Computed values

crystal & symmetry & functional & remark & result \\
\hline
Ca2GeSiN4 & Pc & DFT (r2SCAN) & - & lattice thermal conductivity along a at 300 K by the Boltzmann equation in r2SCAN 10.55 W/(m K); lattice thermal conductivity along b at 300 K by the Boltzmann equation in r2SCAN 12.21 W/(m K); lattice thermal conductivity along c at 300 K by the Boltzmann equation in r2SCAN 16.53 W/(m K); free path beyond which half of the heat is carried at 300 K by the Boltzmann equation in r2SCAN 106.2 nm; mean lattice thermal conductivity with one isotope of each element at 300 K by the Boltzmann equation in r2SCAN 13.29 W/(m K); share of the heat-carrying phonons' scattering that is by four-phonon collisions at 300 K by the Boltzmann equation in r2SCAN 5.4 % \\
Ga4AsP3 & P-43m & DFT (r2SCAN) & - & lattice thermal conductivity along a at 300 K by the Boltzmann equation in r2SCAN 50.25 W/(m K); lattice thermal conductivity along b at 300 K by the Boltzmann equation in r2SCAN 50.25 W/(m K); lattice thermal conductivity along c at 300 K by the Boltzmann equation in r2SCAN 50.25 W/(m K); free path beyond which half of the heat is carried at 300 K by the Boltzmann equation in r2SCAN 368.7 nm; mean lattice thermal conductivity with one isotope of each element at 300 K by the Boltzmann equation in r2SCAN 52.32 W/(m K); share of the heat-carrying phonons' scattering that is by four-phonon collisions at 300 K by the Boltzmann equation in r2SCAN 9.4 % \\
Al2Bi4S9 & P-3c1 & r²SCAN+rVV10 & - & lattice thermal conductivity along a at 300 K by the Boltzmann equation in r2SCAN 1.11 W/(m K); lattice thermal conductivity along b at 300 K by the Boltzmann equation in r2SCAN 1.11 W/(m K); lattice thermal conductivity along c at 300 K by the Boltzmann equation in r2SCAN 1.43 W/(m K); free path beyond which half of the heat is carried at 300 K by the Boltzmann equation in r2SCAN 18.2 nm; mean lattice thermal conductivity with one isotope of each element at 300 K by the Boltzmann equation in r2SCAN 1.22 W/(m K); share of the heat-carrying phonons' scattering that is by four-phonon collisions at 300 K by the Boltzmann equation in r2SCAN 8.0 % \\
NdPdI & P-3m1 & r²SCAN+rVV10 & - & lattice thermal conductivity along a at 300 K by the Boltzmann equation in r2SCAN 1.68 W/(m K); lattice thermal conductivity along b at 300 K by the Boltzmann equation in r2SCAN 1.68 W/(m K); lattice thermal conductivity along c at 300 K by the Boltzmann equation in r2SCAN 0.54 W/(m K); free path beyond which half of the heat is carried at 300 K by the Boltzmann equation in r2SCAN 12.7 nm; mean lattice thermal conductivity with one isotope of each element at 300 K by the Boltzmann equation in r2SCAN 1.30 W/(m K); share of the heat-carrying phonons' scattering that is by four-phonon collisions at 300 K by the Boltzmann equation in r2SCAN 10.0 % \\
FeSi-type OsSi & - & DFT (r2SCAN) & - & lattice thermal conductivity along a at 300 K by the Boltzmann equation in r2SCAN 18.04 W/(m K); lattice thermal conductivity along b at 300 K by the Boltzmann equation in r2SCAN 18.04 W/(m K); lattice thermal conductivity along c at 300 K by the Boltzmann equation in r2SCAN 18.04 W/(m K); free path beyond which half of the heat is carried at 300 K by the Boltzmann equation in r2SCAN 54.4 nm; mean lattice thermal conductivity with one isotope of each element at 300 K by the Boltzmann equation in r2SCAN 18.35 W/(m K); share of the heat-carrying phonons' scattering that is by four-phonon collisions at 300 K by the Boltzmann equation in r2SCAN 5.0 % \\
CsEr6CI12 & R-3 & DFT (r2SCAN) & without scattering by spins & lattice thermal conductivity along a at 300 K by the Boltzmann equation in r2SCAN 0.32 W/(m K); lattice thermal conductivity along b at 300 K by the Boltzmann equation in r2SCAN 0.32 W/(m K); lattice thermal conductivity along c at 300 K by the Boltzmann equation in r2SCAN 0.42 W/(m K); mean lattice thermal conductivity with one isotope of each element at 300 K by the Boltzmann equation in r2SCAN 0.35 W/(m K); lattice thermal conductivity in its best direction at 300 K by the Boltzmann equation in r2SCAN 0.42 W/(m K) \\
In4Sc2O9 & P-3c1 & DFT (r2SCAN) & - & lattice thermal conductivity along a at 300 K by the Boltzmann equation in r2SCAN 10.42 W/(m K); lattice thermal conductivity along b at 300 K by the Boltzmann equation in r2SCAN 10.42 W/(m K); lattice thermal conductivity along c at 300 K by the Boltzmann equation in r2SCAN 10.45 W/(m K); free path beyond which half of the heat is carried at 300 K by the Boltzmann equation in r2SCAN 118.0 nm; mean lattice thermal conductivity with one isotope of each element at 300 K by the Boltzmann equation in r2SCAN 10.50 W/(m K); share of the heat-carrying phonons' scattering that is by four-phonon collisions at 300 K by the Boltzmann equation in r2SCAN 4.1 % \\
cubic EuF2 & - & DFT (r2SCAN) & without scattering by electrons or spins & lattice thermal conductivity along a at 300 K by the Boltzmann equation in r2SCAN 6.17 W/(m K); lattice thermal conductivity along b at 300 K by the Boltzmann equation in r2SCAN 6.17 W/(m K); lattice thermal conductivity along c at 300 K by the Boltzmann equation in r2SCAN 6.17 W/(m K); mean lattice thermal conductivity with one isotope of each element at 300 K by the Boltzmann equation in r2SCAN 6.18 W/(m K); lattice thermal conductivity in its best direction at 300 K by the Boltzmann equation in r2SCAN 6.17 W/(m K) \\